Calculated properties

| Formula | Symmetry | Case | Functional | Remark | Result |
|---|---|---|---|---|---|
| amorphous phase of In-Ga-Zn-O with 3:1:2 cation stoichiometry | - | O atom (of a hydroxyl; neighbours In at 2.32 Å (which has 6 O), In at 2.34 Å (6 O), In at 2.36 Å (6 O); H at 0.972 Å; 0.97 Å from the defect) at interstitial H (charge +1; as a hydroxyl; nearest metals In at 2.6 Å, In at 2.6 Å, In at 2.7 Å, In at 3.1 Å and In at 3.3 Å) | HSE06 ΔSCF on r2SCAN geometries | a learned potential made the glass; without the cell's charged background, about 0.2 eV higher per unit of positive charge | core-level O 1s binding-energy shift (relative to its element's mean in the defect-free film) 1.89 eV |
| monoclinic HfO₂ | - | Cr at the Hf position, charge 0, spin 1, about C1 symmetry, nucleus: O with 1 Cr at 2.06 Å and 3 Hf at 2.17 to 2.26 Å, 2.06 Å from the atom with the most spin | HSE06 | - | net p spin on the atom (in its PAW sphere) -0.020 electrons |
| amorphous Al₂O₃ with 7.2 OH/nm² | - | reaction OH* + Si(nBu)(OH)3 → C4H11O3Si* + H2O (Si(nBu)(OH)3 = butyltrihydroxysilane), 10 Pa gas pressure, 1.11 nm² cell | transition-state theory on rev-vdW-DF2//r2SCAN+rVV10 | this method missed its lab check on sticking probabilities; one patch of a glass that a learned potential made; the slab has a lower form; with estimated vibrations | Arrhenius activation energy of the reaction from the adsorbed state (250 °C) 0.65 eV; log10 of the rate constant of the reaction from the adsorbed state in s⁻¹ (250 °C) 7.5; log10 of the reaction probability per collision (250 °C) -1.8 |
| gas-phase reaction Hf(OH) → Hf + OH | - | - | a collision-limit estimate on PBE0-D3(BJ) | not checked against measurements; spin-orbit coupling is treated only roughly | log10 of an upper bound on the high-pressure rate constant in s⁻¹ (200 °C) -41.9; log10 of an upper bound on the high-pressure rate constant in s⁻¹ (300 °C) -31.9; log10 of an upper bound on the high-pressure rate constant in s⁻¹ (400 °C) -24.9 |
| Ir(111) slab with a p(2×2) array of O adatoms in threefold fcc positions (¼ monolayer) | - | C atom (bonded to 3 H and C) of intact adsorbed acetic acid, adsorbate coverage of 0.98 per nm² | RPBE ΔSCF on r2SCAN+rVV10 geometries | not checked against measurements; at best metastable, as a reacted form is lower; the hole is probably overscreened in this small cell | core-level C 1s binding-energy shift (relative to C bonded to 3 H and C in gaseous AcOH, after adding the adsorbate-free surface's work function) -0.46 eV |
| a-Si₃N₄ with 4.3 NH₂/nm² and 4.3 NH/nm² | - | reaction N-H* + Hf(MeCp)2Me(OMe) → N-Hf(MeCp)2Me* + MeOH (Hf(MeCp)2Me(OMe) = methoxo(methyl)bis(methylcyclopentadienyl)hafnium) at a full inhibitor layer of acetylacetone (enol) (bound by Hacac + NH2* → C5H7O2* + NH3; 3.4 per nm²), 10 Pa gas pressure, 1.16 nm² cell | transition-state theory on HSE06-D3(BJ)//r2SCAN+rVV10 | not checked against measurements; from a constrained structure, not a true saddle; its edge-sharing tetrahedra may be unusually reactive; one patch of a glass that a learned potential made; the final products' energy is unknown; the slab has a lower form; with estimated vibrations | log10 of the net rate per site in s⁻¹, ignoring competing reactions (150 °C) -99.6; log10 of the net rate per site in s⁻¹, ignoring competing reactions (250 °C) -81.5; log10 of the net rate per site in s⁻¹, ignoring competing reactions (350 °C) -69.2 |
| an isolated pair of neutral Sc and Os atoms | - | lowest electronic state found, head-on collision, by centre-of-mass energy | scalar-relativistic LDA | not checked against measurements; lacks spin-orbit coupling, which matters here | distance of closest approach (at 1 eV) 1.513 Å; distance of closest approach (at 3 eV) 1.477 Å; distance of closest approach (at 10 eV) 1.389 Å; distance of closest approach (at 30 eV) 1.250 Å; distance of closest approach (at 100 eV) 1.043 Å |
| Ni(Me-amd) adsorbed on Al/Ni-terminated NiAl(110) precovered with 12.8 Al per nm² | - | 0.94 nm² cell, Me-amd: N,N'-dimethylacetamidinate | rev-vdW-DF2 | this method missed its lab check on clean surfaces | formation energy (against Ni(s), CH4(g), NH3(g) and H2(g)) 2.14 eV; change in adsorption energy from the clean surface (positive if weaker) -1.77 eV |
| amorphous SiO₂ with a surface OH density of 4.1 nm⁻² | - | etch step (*O)2SiF2 + H(g) → (*O)SiF2• + *OH (H• breaking the Si-O back bond, from the O side; once the site has reacted with 1 HF), reactant geometry around one Si of the site: r(Si-F) = 1.57, 1.58 Å, r(Si-O) = 1.60, 1.61 Å, the 1.61 Å bond dissociates, in-plane cell area 1.45 nm² | transition-state theory on r2SCAN+rVV10 | this method missed its lab check on barriers; a lower path may exist; one patch of a glass that a learned potential made; one site of one small amorphous model; semilocal DFT tends to lower or remove radicals' barriers; the surface is metastable, as it has a lower form | log10 of the rate of crossing the barrier in s⁻¹ (from the gas at 1 Torr, per free site, 25 °C) -18.6; log10 of the rate of crossing the barrier in s⁻¹ (from the gas at 1 Torr, per free site, 250 °C) -8.5; log10 of the rate of crossing the barrier in s⁻¹ (from the gas at 1 Torr, per free site, 600 °C) -3.1 |
| one sodium atom on an unsupported hexagonal BN monolayer with a 21.8° tilt boundary of five- and seven-membered rings, with N-N bonds | - | - | rev-vdW-DF2 on r2SCAN+rVV10 geometries | not checked against measurements | barrier to pass through the sheet from where it lands (from above) 5.35 eV; barrier to pass through the sheet from where it lands (from below) 5.32 eV |
| the reaction Al(N(CH3)3)* → Al* + N(CH3)3* on Ru(0001) | - | - | RPBE//rev-vdW-DF2 | - | activation barrier from the adsorbed reactant 1.17 eV |
| amorphous phase of In-Ga-Zn-O with 1:3:2 cation stoichiometry | - | H atom (neighbours Ga at 1.55 Å (which has 3 O); nearest O at 2.58 and 2.84 Å) at an O vacancy holding one H (charge 0; as H on metal; the missing O was bonded to 3 Ga; nearest metals Ga at 1.7 Å, Ga at 2.0 Å, Ga at 2.1 Å, Ga at 3.4 Å and Ga at 3.6 Å) | LAK on r2SCAN geometries | a learned potential made the glass; this form is never the stable one in HSE06 | net s spin on the atom (in its PAW sphere) 0.014 electrons |
| bare Ni(111) substrate | - | ordered monolayer of the thiol C4H10S (R-SH → RS* + ½ H2, R = butyl), 2-molecule cell, 5.5 molecules/nm² | r2SCAN+rVV10 on rev-vdW-DF2 geometries | this kind of calculation missed its lab check; such changes were mostly too negative | change in work function on coating -1.62 eV |
| AlAs (110) surface, otherwise clean | - | reaction CH3* → CH3(g) (desorption of a radical) at a surface Al atom, an adjacent As free of adsorbates, cell area 1.36 nm² | rev-vdW-DF2//r2SCAN+rVV10 | not checked against measurements | desorption energy 1.59 eV |
| wurtzite BeO | - | Be vacancy, N_defect = 1e20 cm^-3, charge state -2, free-carrier scattering omitted | r2SCAN + T-matrix and Boltzmann transport | this method missed its lab check on dopants that give free carriers; the defect's scattering is probably a little low; a lower structure may have been missed; this charge state may not be the stable one | mean phonon-defect scattering rate (3 THz) 0.92 ns⁻¹; mean phonon-defect scattering rate (4 THz) 3.1 ns⁻¹; mean phonon-defect scattering rate (6 THz) 19 ns⁻¹; mean phonon-defect scattering rate (8 THz) 85 ns⁻¹; mean phonon-defect scattering rate (12 THz) 120 ns⁻¹; mean phonon-defect scattering rate (16 THz) 140 ns⁻¹ |
| one Ni atom on free-standing monolayer 1T-HfS2 with one S vacancy in the upper face | - | - | rev-vdW-DF2 on r2SCAN+rVV10 geometries | the same calculation in r2SCAN+rVV10 missed its lab check | binding energy (at its deepest site, against the free atom, positive if bound) 4.72 eV; energy relative to the free atom (at the transition state for passing through) -3.17 eV; energy relative to an adatom on the pristine sheet (at its deepest site) -0.28 eV; energy relative to an adatom on the pristine sheet (at the transition state for passing through) 1.27 eV |
| O vacancy in amorphous In–Ga–Zn–O with a cation ratio In:Ga:Zn of 2:1:3 | - | arithmetic mean over O sites with 3-fold coordination by In | r2SCAN | a learned potential made the glass; not checked against measurements | energy relative to the average O site (charge +2) 0.20 eV |
| gaseous [CuBr]2 | - | name: copper monobromide dimer | r2SCAN-D4//ωB97X-D3(BJ) | - | vertical ionization energy 8.53 eV |
| a free-standing (011) film of 6 cation layers cut from polar orthorhombic (Pca21) Hf0.5Zr0.5O2 | - | polar axis c, Hf and Zr in alternate planes, with 3 H2O taken up on each face and 1 × (H⁺ taken off on the positive face and H⁺ added on the negative face) per 37 Å² cell | r2SCAN+rVV10 | not checked against measurements | mean bond length in cation layer 1 (counted from the polarization's positive face) 2.117 Å; mean bond length in cation layer 2 (counted from the polarization's positive face) 2.149 Å; mean bond length in cation layer 3 (counted from the polarization's positive face) 2.138 Å; mean bond length in cation layer 4 (counted from the polarization's positive face) 2.140 Å; mean bond length in cation layer 5 (counted from the polarization's positive face) 2.140 Å; mean bond length in cation layer 6 (counted from the polarization's positive face) 2.118 Å |
| bond scission in a free Nb(SiH₃)F₄ molecule to form NbF₄ and SiH₃ | - | - | r2SCAN-D4//ωB97X-D3(BJ) | not checked against measurements | bond dissociation energy at 0 K 1.79 eV |
| Mg | P6₃/mmc, #194 | 1/3[1̄21̄0](101̄1) slip | r2SCAN | - | slip vector length 3.180 Å |
| the Σ9 (552)/(-1-12)[1-10] asymmetric tilt grain boundary in CsCl-type RuAl | - | - | PBEsol + Landauer transport | the same calculation in r2SCAN missed its lab check on pure metals' clean boundaries; its magnetic state is unsure | specific resistance of one spin channel alone (spin up) 2.53 fΩ m²; specific resistance of one spin channel alone (spin down) 2.53 fΩ m² |
| InGaZnO₄ | P2/m, #10 | Si at the Ga position, Ga and Zn ordered in rows, charge +1, atom: O with 1 Si at 1.67 Å, 1 Ga at 2.00 Å and 1 Zn at 2.10 Å, 1.7 Å from the defect | HSE06 ΔSCF on r2SCAN geometries | such values missed their lab check | core-level O 1s binding-energy shift (relative to the same site in the perfect crystal) 1.07 eV; core-level O 1s binding-energy shift (relative to the mean over O's sites in the perfect crystal) 1.34 eV |
| clean tungsten (110) surface | - | reaction Zr(NMe2)4 → C8H23N4Zr* + H* (by C-H scission; Zr(NMe2)4 = tetrakis(dimethylamido)zirconium) at a full inhibitor layer of butanethiol (bound by BuSH → C4H9* + S* + ½ H2; 2.7 per nm²), less one molecule per cell,, slab cell with a surface area of 1.48 nm² | rev-vdW-DF2//r2SCAN+rVV10 | not checked against measurements; other bonds change too; the top may be a constrained point on the way into the layer | transition-state energy (relative to the separated reactants) -0.73 eV; shift of the transition-state energy by the inhibitor (inhibited less uninhibited surface, each at its best site) 2.47 eV |